{"formula": "Si: silicon with 1 N and 1 H added, and 3 Si removed, in charge state −2, structure 40558a", "xc": "PBEsol", "energy relative to the starting structure [eV]": -1.58}